Within rev-vdW-DF2, hexagonal GeZnSeTe (space group No. 187) is found to have a unit-cell parameter a of 4.168 angstrom, a c-axis length of 16.17 angstrom, a ρ of 4.705 g/cm³ and an avg. NN distance rNN of 2.612 angstrom. Within DFT-r2SCAN, hexagonal TiWGe (space group No. 189) is found to have a unit-cell parameter a of 7.028 angstrom, a c-axis length of 3.306 angstrom, a ρ of 10.72 g/cm³, an avg. NN distance rNN of 2.591 angstrom, a shortest center-to-vertex distance in the W coordination polyhedron of 2.495 angstrom and a longest W bond length in the first coordination shell of 2.612 angstrom. orthorhombic ScNbMo2Fe2 (space group No. 44) (uniaxially strained by +0.5% along [010]) was studied in DFT-PBEsol, where its unit-cell parameter a equals 5.038 angstrom, its b lattice parameter equals 5.184 angstrom, its c-axis length equals 6.852 angstrom, its ρ equals 8.193 g/cm³, its avg. NN distance rNN equals 2.610 angstrom and its shortest center-to-vertex distance in the Nb coordination polyhedron equals 2.867 angstrom. monoclinic Ag2CoSnO4 (space group No. 12) (treated as non-magnetic) was studied in DFT-PBE, where its unit-cell parameter a equals 13.23 angstrom, its b lattice parameter equals 3.095 angstrom, its c-axis length equals 5.288 angstrom, its ρ equals 7.089 g/cm³ and its avg. NN distance rNN equals 2.057 angstrom. Li2VNbO6 (space group Fm-3m) was studied in DFT-r2SCAN, where its unit-cell parameter a equals 7.620 angstrom, its ρ equals 3.810 g/cm³ and its avg. NN distance rNN equals 2.031 angstrom. orthorhombic Ta3TiC4 (space group No. 47) (uniaxially strained by -1.5% along [010]) was studied in DFT-PBE, where its unit-cell parameter a equals 3.150 angstrom, its b lattice parameter equals 4.385 angstrom, its c-axis length equals 6.297 angstrom, its ρ equals 12.19 g/cm³, its avg. NN distance rNN equals 2.193 angstrom and its shortest center-to-vertex distance in the C coordination polyhedron equals 2.193 angstrom. Experimentally, PtCu (rhombohedral mineral, R-3m) has a density of 15.63 g/cm³ (calculated from X-ray cell). PtCu (space group R-3m) was studied in DFT-PBE, where its unit-cell parameter a equals 2.721 angstrom, its c-axis length equals 26.25 angstrom, its ρ equals 15.31 g/cm³ and its avg. NN distance rNN equals 2.599 angstrom. Within DFT-PBEsol, cubic NiCu7 (space group No. 225) is found to have a unit-cell parameter a of 7.102 angstrom, a ρ of 9.338 g/cm³, an avg. NN distance rNN of 2.511 angstrom, a shortest center-to-vertex distance in the Cu coordination polyhedron of 2.511 angstrom and a longest Cu bond length in the first coordination shell of 2.511 angstrom.